First-principles data

Q: What does r²SCAN give for Ca6AsP2N (space group P21/c)?
A: The calculated min. direct gap is 1.61 eV.

Task: estimate the r²SCAN result for Sr3Al2Si3 (space group Cmcm).
Answer: calculated band gap 0.0 eV

Task: estimate the r2SCAN+rVV10 result for C4H12Cl2CuN20 (space group P4nc).
Answer: Cu-site V_zz -14.4 ×10²¹ V/m², η_Q(Cu) 0.00, unsigned quadrupole coupling constant (QCC) of Cu 76.7 MHz, Cu NQR frequency ν_NQR (highest line) 38.3 MHz, C-site V_zz 1.36 ×10²¹ V/m² and η_Q(C) 0.90

Task: estimate the r2SCAN+U+rVV10 result for Cs2RbVCl6 (space group Fm-3m).
Answer: Cs-site V_zz 0.39 ×10²¹ V/m², η_Q(Cs) 0.00, unsigned quadrupole coupling constant (QCC) of Cs 0.033 MHz, Cs NQR frequency ν_NQR (highest line) 0.007 MHz, Rb-site V_zz -0.04 ×10²¹ V/m² and η_Q(Rb) 0.00

Task: estimate the r²SCAN result for Y8GeSe4S3 (space group R-3m).
Answer: reflectance (λ = 450 nm) 21 %, reflectance (λ = 550 nm) 24 %, reflectance (λ = 633 nm) 40 % and reflectance (λ = 650 nm) 47 %

Task: estimate the r²SCAN result for Nb7Te6 (space group P-1).
Answer: formation enthalpy -0.5 eV per atom

Task: estimate the r²SCAN result for CsRhH4 (space group C2/c).
Answer: calculated band gap 1.3 eV

Task: estimate the r²SCAN result for Ni6Zn2CN (space group P4/mmm).
Answer: ω_p 3.20 eV, RMS Fermi velocity 2.87 ×10⁵ m/s, resistivity–mean free path product (ρλ) 15.1 ×10⁻¹⁶ Ω m², smallest intraband plasma frequency 2.89 eV, highest plasma frequency ω_p in any direction 3.35 eV and resistivity–mean free path product along the best axis 13.5 ×10⁻¹⁶ Ω m²

Task: estimate the r²SCAN result for TiFe2Co3 (space group Cmmm).
Answer: d_NN(Fe–Co) 2.46 Å and d_NN(Ti–Co) 2.50 Å

Task: estimate the r²SCAN result for KNaPdH4 (space group I-4m2).
Answer: E(VB) − E(VB−1) 0.49 eV

Q: What does r²SCAN give for TiVSb (space group Pmmn)?
A: The average Bader charge of Ti is 1.12 e, the average Bader charge of V is 0.45 e and the average Bader charge of Sb is -1.57 e.

Q: What does r²SCAN give for ordered SrNi2Sb0.5As1.5 (space group P-4m2)?
A: The mean Sr Bader volume is 17.3 Å3, the mean Ni Bader volume is 14.5 Å3, the mean Sb Bader volume is 22.6 Å3 and the mean As Bader volume is 21.7 Å3.